Simulation summary

| compound | symmetry | system | theory | remark | result |
|---|---|---|---|---|---|
| m-hafnia | - | titanium dopant on a hafnium site next to a silicon dopant on a hafnium site | HSE06 | - | pair binding energy for Si_{Hf}⁺ + Ti_{Hf}⁰ → (Si_{Hf}–Ti_{Hf})⁺ (energy cost of separating the pair) 0.41 eV; pair binding energy for Si_{Hf}⁰ + Ti_{Hf}⁰ → (Si_{Hf}–Ti_{Hf})⁰ (energy cost of separating the pair) 0.30 eV; pair binding energy for Si_{Hf}⁰ + Ti_{Hf}⁻ → (Si_{Hf}–Ti_{Hf})⁻ (energy cost of separating the pair) 0.36 eV; pair binding energy for Si_{Hf}⁻ + Ti_{Hf}⁻ → (Si_{Hf}–Ti_{Hf})²⁻ (energy cost of separating the pair) 0.18 eV |
| monoclinic zirconium dioxide | #14 | magnesium dopant on a zirconium site next to a gallium dopant on a zirconium site | HSE06 | the host may rearrange around Ga_Zr–Mg_Zr(0) | pair binding energy for neutral defects (energy cost of separating the pair) 1.04 eV |
| HfZrO4 | Pc | La on Hf's site next to Si on Hf's site, an ordered alloy | HSE06 | the host may rearrange around La_Hf–Si_Hf(+1) | pair binding energy for La_{Hf}⁰ + Si_{Hf}⁺ → (La_{Hf}–Si_{Hf})⁺ (energy cost of separating the pair) 0.56 eV |